Simulation summary

At the LDA level, a 2D slab of 3R-MoS$_{2}$ (1-layer) shows a cleavage energy of 0.2 J/m2.
According to r2SCAN+D3(BJ), a 2D slab of Hf$_{2}$ZrTiS$_{8}$ (space group P2/m, no. 10) (number of layers: 3) has a cleavage energy of 0.4 J/m2.
According to rev-vdW-DF2, a 2D slab of Sn$_{2}$S$_{3}$Se (space group P2$_{1}$/m, no. 11) (number of layers: 2) has a cleavage energy of 0.3 J/m2.
At the PBE+D3(BJ) level, a 2D slab of CdCl$_{2}$ (space group R$\bar{3}$m, no. 166) (number of layers: 5) shows a cleavage energy of 0.2 J/m2.
According to PBE+D3(BJ), a 2D slab of ZrTiTe$_{4}$ (space group P2/m, no. 10) (number of layers: 2) has a cleavage energy of 0.6 J/m2.
At the LDA level, a sheet of SnO (space group Pmn21) (3 layers) shows a cleavage energy of 0.4 J/m2.
According to r2SCAN+D3(BJ), a sheet of BiSbSe3 (space group R3m) (1 layer) has a cleavage energy of 0.3 J/m2.
At the PET-OMAD-S+D3(BJ) (machine-learned potential) level, a 2D slab of AuBr (space group P4$_{2}$/ncm, no. 138) (number of layers: 2) shows a cleavage energy of 0.5 J/m2.
According to PBE+D3(BJ), a 2D slab of HfZrSe$_{4}$ (space group C2/m, no. 12) (1-layer) has a cleavage energy of 0.4 J/m2.
At the SevenNet-0+D3(BJ) (machine-learned potential) level, a sheet of ZrNCl (space group R-3m) (2 layers) shows a cleavage energy of 0.3 J/m2.
At the rev-vdW-DF2 level, a 2D slab of CdI2-type PtSe$_{2}$ (1-layer) shows a cleavage energy of 0.4 J/m2.
At the PBE+D3(BJ) level, a 2D slab of TaWS$_{4}$ (space group Cm, no. 8) (number of layers: 4) shows a cleavage energy of 0.6 J/m2.
According to LDA, a 2D slab of In$_{2}$BrI (space group Amm2, no. 38) (number of layers: 2) has a cleavage energy of 0.5 J/m2.
According to PBE+D3(BJ), a 2D slab of In$_{3}$GaSe$_{3}$S (space group Pm, no. 6) (number of layers: 2) has a cleavage energy of 0.3 J/m2.
According to PBE+D3(BJ), a 2D slab of TiSnS$_{2}$Se$_{2}$ (space group C2/m, no. 12) (number of layers: 2) has a cleavage energy of 0.4 J/m2.
At the PBE+D3(BJ) level, a 2D slab of NdOI (space group P4/nmm, no. 129) (1-layer) shows a cleavage energy of 0.3 J/m2.
At the PBE+D3(BJ) level, a 2D slab of SnGeSe$_{4}$ (space group P2/m, no. 10) (number of layers: 3) shows a cleavage energy of 0.4 J/m2.
At the r2SCAN+D4 level, a 2D slab of In$_{2}$SeS (space group R3m, no. 160) (number of layers: 4) shows a cleavage energy of 0.2 J/m2.
At the PBE+D3(BJ) level, a 2D slab of Zr$_{2}$Se$_{3}$S (space group Cm, no. 8) (1-layer) shows a cleavage energy of 0.4 J/m2.
At the LDA level, a 2D slab of Sn$_{2}$SSe (space group Amm2, no. 38) (number of layers: 4) shows a cleavage energy of 0.5 J/m2.
At the PBE+D3(BJ) level, a 2D slab of WMoSe$_{4}$ (space group Pmma, no. 51) (number of layers: 4) shows a cleavage energy of 0.6 J/m2.
According to r2SCAN+D3(BJ), a 2D slab of HfSeS (space group Cm, no. 8) (1-layer) has a cleavage energy of 0.3 J/m2.
According to rev-vdW-DF2, a 2D slab of HfPtS$_{4}$ (space group C2/m, no. 12) (number of layers: 2) has a cleavage energy of 0.3 J/m2.
According to PBE+D3(BJ), a 2D slab of BiSbTe$_{3}$ (space group R3m, no. 160) (number of layers: 2) has a cleavage energy of 0.5 J/m2.